Within PBE0-D3(BJ)/SMD//B3LYP-D4, the cleavage of the Hf-N bond by aqueous F⁻ in the HfF<sub>3</sub>-NH<sub>2</sub> cluster model of an oxidized Hf nitride surface (3 further explicit waters, etchant at 1 mol/L, a path on which the metal first binds the new group) (remark: this method missed its lab check; the change with temperature is unreliable; the metal has fewer neighbors than in many solids, so may react far more easily than its film; the metal may hold too few waters; ωB97M-V's barriers on metals are below measured ones) is found to have a log₁₀(k<sub>TST</sub>/s⁻¹) per bond (80 °C, [etchant] = 1 M) of 4.5.
The band of the C-C stretch of CH3 bonded to C (mixed with the rock of CH3 bonded to C; antisymmetric N-C stretch of CH2 bonded to C and N; the higher in wavenumber of 2 such; one mode per cell) at the reacting site before the step O-SiH2(NEt2)* + H2O → O-SiH2(OH)* + HNEt2 (earlier: SiH2(NEt2)2 binds at O-H and loses NEt2 as HNEt2) on a-InGaZnO<sub>4</sub> surface at a coverage of 6.9 OH/nm² (1.2 nm² cell) was studied in r2SCAN+rVV10 (remark: such values missed their lab check in r2SCAN+rVV10; one small patch, and a learned potential made the glass), where its harmonic normal-mode frequency equals 1071 1/cm.
Within r2SCAN+rVV10, 6-layer WS<sub>2</sub> in AbA BcB CaC BcB CaC AbA stacking (sites lettered from the bottom, anions in capitals) (remark: not checked against measurements) is found to have a fraction of the CBM probability density in layer 5 from the bottom of 11 % and a fraction of the CBM probability density in layer 6 from the bottom of 2 %.
zinc blende Al<sub>0.75</sub>Sc<sub>0.25</sub>N co-doped with 4.17% Mg and 4.17% Hf on the cation sites (stress-free, one quasi-random Al32Sc12Hf2Mg2N48 cell) was studied in DFT-PBEsol (remark: not checked against measurements), where its unit-cell edge length a equals 4.530 angstrom.
Within PBE0-D3(BJ)//ωB97X-D3(BJ), the product complex of the gas-phase ligand exchange Cu(dmap)2 + AlH(CH3)2 → CuH(dmap) + Al(dmap)(CH3)2 (doublet; dmap: 1-dimethylamino-2-propoxide) (remark: not checked against measurements) is found to have a H(298 K) − ΣH(free reactants, 298 K) of -249.3 kJ/mol.
Within harmonic transition-state theory on optB88-vdW//rev-vdW-DF2, the reaction CH3OH* → CH3* + OH* on Mo(110) precovered with 8.0 O per nm² (1.12 nm² cell) (remark: the same calculation in rev-vdW-DF2 missed its lab check on clean surfaces' barriers; any barrier to entering the layer is left out) is found to have a log10 of the reactive uptake coefficient at 300 °C, excluding site blocking by the layer of -3.6.
Within r2SCAN+rVV10, interstitial Fe in 2H-MoSe2 (P63/mmc) (remark: a lower state may be missing) is found to have an unpaired electron number in the q = +2 state of 4, an unpaired electron number in the q = +1 state of 3, an unpaired electron number in the q = 0 state of 2, an unpaired electron number in the q = -1 state of 1, a Fe local moment for q = +2 (PAW sphere) of 3.35 μB and a Fe local moment for q = +1 (PAW sphere) of 2.54 μB.
Within PBEsol ΔSCF on r2SCAN+rVV10 geometries, a C atom (bonded to 3 H and O; C-O 1.39 Å) of intact adsorbed Ti(OMe)4 on surface-hydroxylated m-HfO<sub>2</sub>(-111) (2.3 OH_t and 2.3 OH_br per nm²) (coverage 0.76 per nm²) (remark: not checked against measurements; a bond of the surface opens) is found to have a core-level C 1s binding-energy shift (relative to C bonded to 3 H and O in gaseous Ti(OMe)4) of 0.68 eV.
Within harmonic transition-state theory on optB88-vdW//rev-vdW-DF2, the reaction H2* → 2 H* on Rh(111) precovered with 2.5 (MeCp) per nm² (1.57 nm² cell) (remark: the same calculation in rev-vdW-DF2 missed its lab check on clean surfaces' barriers; an adsorbed state may be short-lived; only a state on top of the layer, and a chemisorbed one may have been missed; it may split as it lands; no saddle, as the path falls straight to the products) is found to have a lg(k<sub>fwd</sub>/s⁻¹) at 200 °C of 9.1, a lg(k<sub>fwd</sub>/s⁻¹) at 300 °C of 9.3 and a lg(k<sub>fwd</sub>/s⁻¹) at 400 °C of 9.4.
One impact of a neutral 25 eV Kr atom on Si(100)-(2×1) with Cl-saturated dimers (1 Cl on each dimer Si) (incident along the normal, aimed at a point 0.1 Å from the highest Si atom, on a line that passes 0.75 Å from Cl 1.9 Å above the top and 0.10 Å from Si at the top, slab at 0 K, depths below the host's highest atom, negative above it) was studied in r2SCAN molecular dynamics (remark: one trajectory, not a mean), where its projectile depth d(t = 1.3 fs) equals -5.69 angstrom, its projectile depth d(t = 9.8 fs) equals -5.04 angstrom, its projectile depth d(t = 18.5 fs) equals -4.39 angstrom, its projectile depth d(t = 27.4 fs) equals -3.75 angstrom, its projectile depth d(t = 33.6 fs) equals -3.37 angstrom and its projectile depth d(t = 40.3 fs) equals -3.05 angstrom.
The Si-F pair (Si<sub>Y</sub>–F<sub>O</sub>) in C-type Y<sub>2</sub>O<sub>3</sub> (in its lowest form at each charge) was studied in DFT-HSE06 (remark: not checked against measurements), where its relaxation volume ΔV<sub>rel</sub> of the -1 charge state, Fermi energy at the valence band edge equals 6.4 Å^3 and its defect relaxation volume in charge state -1 at E<sub>F</sub> = E<sub>CBM</sub> equals 1.7 Å^3.
Within HSE06 on r2SCAN geometries, interstitial W in amorphous Zr<sub>2</sub>Al<sub>2</sub>O<sub>7</sub> (charge 0, mean over cells) (remark: not checked against measurements; a learned potential made the glass; an electronic state is unsure; a lower path may be missing) is found to have a barrier to diffuse 10 Å from its lowest-energy site of 3.55 eV.
The F-vacancy pair (F<sub>i</sub>–V<sub>Ge</sub>) in Ge (at the measured lattice, charge 0, spin 1/2, about Cs symmetry, nucleus: Ge with 4 Ge at 2.44 to 2.47 Å, 6.08 Å from the atom with the most spin, mean of 2 alike) was studied in r2SCAN on HSE06 geometries (remark: sensitive to the k-mesh; the isotropic part lacks core polarization), where its ⁷³Ge isotropic HF parameter a equals -16.5 MHz and its anisotropic ⁷³Ge hyperfine coupling constant b (A∥ = a + 2b) equals -0.72 MHz.
Within DFT-r2SCAN, an O atom (bonded to 2 In and 1 Ga; 2.56 Å from the defect) at interstitial H (charge +1; as a hydroxyl; nearest metals Ga at 2.3 Å, In at 2.6 Å, Ga at 2.7 Å, In at 2.9 Å and In at 2.9 Å) in indium gallium oxide (amorphous, 1 In per 5 Ga) (remark: such values missed their lab check; a learned potential made the glass) is found to have a ¹⁷O quadrupolar coupling constant C_Q of 5.52 MHz and an EFG asymmetry parameter η of 0.07.
Within HSE06 (relaxed in HSE06), substitutional hydrogen on an oxygen site, H_O, in amorphous indium tin zinc oxide (In:Sn:Zn = 4:1:1) (mean over sites, Fermi level at the conduction band minimum, against ½O2 and ½H2) (remark: a learned potential made the glass; not checked against measurements) is found to have a defect formation energy E^f[X^q] for q = +1 of 2.51 eV.
A surface W atom (bonded to H and 10 W, and to O of the adsorbate; 0.1 Å above the adsorbate-free surface's top heavy atom) beside the adsorbed product of the step OH* → O* + H* (earlier: OH is adsorbed alone) on bare (110)-oriented tungsten surface (coverage 0.88 per nm²) was studied in RPBE ΔSCF on r2SCAN+rVV10 geometries (remark: its lab check passed, but had no case like this; the product may have lower forms), where its E<sub>B</sub>(W 4f7/2) (E<sub>F</sub> = 0, calibrated to one experimental line) equals 31.52 eV and its ΔE<sub>B</sub>(W 4f7/2) relative to the substrate line equals 0.13 eV.
Within HSE06-D3(BJ)//r2SCAN+rVV10, the reaction Al(CH3)* + 2 F* → Al vacancy + AlF2(CH3)(g) at a top Al atom (originally bonded to 6 F) on alpha-AlF<sub>3</sub> (01-12), 6-fold coordinated site (1.92 nm² cell) (remark: not checked against measurements) is found to have an etch product desorption energy of 4.93 eV.
polar orthorhombic (Pca21) HfO<sub>2</sub> with Ce on 12.5% of the cation sites ((001) film at +2% biaxial strain, one quasi-random Hf28Ce4O64 cell, uniform polarization reversal with the polar and spacer layers swapping roles) was studied in DFT-PBEsol (remark: the same calculation in r2SCAN+rVV10 missed its lab check; real films switch at far lower fields), where its intrinsic E<sub>c</sub> from the steepest slope of the path (forward) equals 21.4 MV/cm and its ideal coercive field from the steepest point of the switching energy profile, backward equals 21.8 MV/cm.
Within r2SCAN+rVV10//rev-vdW-DF2, WOCl<sub>4</sub>(ads) → WCl<sub>4</sub>(ads) + O(ads) on tetragonal WSi<sub>2</sub>(112) (Si termination, Si precoverage 14.5 nm⁻²) (1.24 nm² cell) (remark: the same calculation in rev-vdW-DF2 missed its lab check on clean surfaces' barriers; the surface itself rearranges; the layer rearranges into a lower form than its reference; the barrier may be too high, as the path starts above the reactants' lowest state; the saddle has no imaginary mode on a rigid slab; the search may have missed a lower arrangement of the layer; further bonds break past the saddle) is found to have an activation energy (E<sub>a</sub>) relative to the adsorbed reactant state of 0.57 eV.
TaC (Fm-3m) (in shear on (110) along [1-10], other stresses relaxed) was studied in DFT-r2SCAN (remark: past the first instability in r2SCAN), where its relative change in shear-plane spacing at 24.5% shear strain equals 9.7 %.
Within HSE06 ΔSCF on r2SCAN geometries, a substitutional Cd impurity at the Ti site (Cd<sub>Ti</sub>) in tetragonal SrTiO<sub>3</sub> (charge -2, atom: Sr with 12 O at 2.59 to 2.98 Å, 3.4 Å from the defect) (remark: such values missed their lab check, which had only other elements) is found to have a Sr 3d BE shift vs. pristine crystal of 0.15 eV.
the ZrN/ZnO/ZrN stack in short circuit ((0001)-oriented wurtzite film, Zr-terminated (111) electrodes) (8 cation planes thick, rock-salt ZrN strained to fit the film, single domain) was studied in r2SCAN+rVV10 (remark: not checked against measurements), where its average out-of-plane polar off-centering of cations relative to anions in the bulk equals 0.63 angstrom.
the reaction Ru(C6H6)(tmm)* → Ru(C6H6)* + tmm* on Ru(0001) precovered with 10.1 H per nm² (1.59 nm² cell, tmm: trimethylenemethane) was studied in harmonic transition-state theory on optB88-vdW//rev-vdW-DF2 (remark: the same calculation in rev-vdW-DF2 missed its lab check on clean surfaces' barriers; the barrier may be too high, as the path starts above the reactants' lowest state; the search may have missed a lower arrangement of the layer; the path may rise further; any barrier to entering the layer is left out; only an estimate, as no saddle converged; may be too fast, as any rise to the separated fragments isn't counted), where its log10 of the reactive uptake coefficient at 300 °C, excluding site blocking by the layer equals 0.0.
The band of the Hf-O stretch of OH bonded to Hf (mixed with the motion of the slab's own bonds; Hf-O stretch of O bonded to Hf and Si; 2 modes per cell) at the reacting site after the step O-Hf(C5H5)2Cl* + H2O → O-Hf(C5H5)2(OH)* + HCl (earlier: HfCp2Cl2 binds at O-H and loses Cl as HCl) on SiO<sub>2</sub>(101) (α-cristobalite, 4.9 single silanols/nm²) (1.6 nm² cell) was studied in DFT-PBEsol (remark: such values missed their lab check in r2SCAN+rVV10; another conformer than in r2SCAN+rVV10; the product may have lower forms; less sure, as it couples to atoms that were held), where its intensity-weighted mean harmonic frequency equals 544 1/cm.
Within r2SCAN+rVV10, the etch step F(g) → F (on the site's own C), with the surface's C-C parted (the first reaction of F• near the C-C back bond of (*C)2(*CF)CF) on fluorine-terminated diamond(100) (2×1), a single F on every dimer atom (1.01 nm² cell) is found to have an atomic charge of the reacting C atom at the transition state from Bader analysis of 0.77 e and an atomic charge of the reacting F atom at the transition state from Bader analysis of -0.44 e.
An O atom (bonded to 4 Zn; 3.11 Å from the defect) at an O vacancy holding one H (charge +1; as H on metal; the missing O was bonded to 1 In and 3 Zn; nearest metals Zn at 2.0 Å, Zn at 2.2 Å, In at 2.6 Å, Zn at 2.7 Å and Zn at 3.2 Å) in indium zinc oxide (amorphous, 1 In per 5 Zn) was studied in LAK on r2SCAN geometries (remark: such values missed their lab check; a learned potential made the glass), where its ¹⁷O quadrupolar coupling constant C_Q equals -2.61 MHz.
α-Ga2O3 (R-3c) with H on 2.08% of the O sites (1.3×10²¹ cm⁻³) (periodic array of neutral dopants, at the undoped r2SCAN lattice, no spin-orbit coupling) was studied in LAK on r2SCAN geometries (remark: the same calculation in HSE06 missed its lab check; the mass is rough, as the band is strongly mixed), where its m*<sub>e</sub>,opt equals 0.675 m₀ and its unscreened plasma frequency equals 1.63 eV.
Within rev-vdW-DF2//r2SCAN+rVV10, the etch step (*Ge)(*Si)(*SiCl)GeCl + H(g) → (*Si)(*SiCl)GeHCl + *Ge• (H• breaking the Ge-Ge back bond) on Si0.5Ge0.5(100)-(2×1), with one Cl on each dimer atom (at a site with one Ge that starts bonded to Cl at 2.16, Si at 2.40, Si at 2.47 and Ge at 2.44 Å, whose 2.44 Å bond breaks, 1.22 nm² cell) (remark: not checked against measurements; one random arrangement of the alloy) is found to have an energy of reaction (infinitely separated reactants to product) of -1.02 eV.
The reaction O(surface) + H2S(g) → S(surface) + H2O(g) on initially bare α-Al2O3(0001), after replacing 7.3 O per nm² by S (1.37 nm² cell) was studied in rev-vdW-DF2//r2SCAN+rVV10 (remark: not checked against measurements; a rebuilt layer, which a real surface needn't reach), where its mean energy of reaction for building up this coverage from zero equals 0.58 eV and its mean ΔE<sub>rxn</sub> from 5.1 nm⁻² up to this coverage equals 0.61 eV.
Within r2SCAN+rVV10, the ligand transfer F* + SiHCl(CH3)2 → H* + SiFCl(CH3)2, which hands H to a top Li atom (originally bonded to 5 F) on LiF(100) (1.18 nm² cell) (remark: not checked against measurements; a surface atom is also pulled from its site; the product has a lower form) is found to have a reaction energy from the separated reactants to the separated products of 3.19 eV and an E<sub>des</sub> of the gaseous product of 0.85 eV.
Randomly placed Zn atoms on Cu sites in Cu (Fm-3m) (5.8 per 100 lattice sites, atoms at rest, averaged over directions) was studied in PBEsol + Kubo-Greenwood, where its electrical resistivity in the T → 0 limit equals 1.2 micro-ohm cm and its residual resistivity per unit defect concentration equals 0.21 μΩ cm per % of sites.
A C atom (in C12H10Co2O6; bonded to H, C and 2 Co) of reacted dicobalt hexacarbonyl tert-butylacetylene (rearranged) on bare (111)-oriented aluminum surface (coverage 0.91 per nm²) was studied in r2SCAN ΔSCF on r2SCAN+rVV10 geometries (remark: its lab check passed, but had no case like this; other products may be lower; a charge-transfer final state, so the main line may lie higher), where its E<sub>B</sub>(C 1s) (E<sub>F</sub> = 0, calibrated to one experimental line) equals 284.03 eV.